DFT results

the aqueous reaction CH3C(O)OOH + SiF2(OH)(CH3) → CH3COOH + SiF2(OH)(OCH3), undissociated molecules at 1 mol/L in pure water, no explicit solvent
functional: ωB97M-V/SMD//B3LYP-D4
remark: checked against only a few measurements
reaction free energy at 25 °C: -318.4 kJ/mol
reaction electronic energy: -325.6 kJ/mol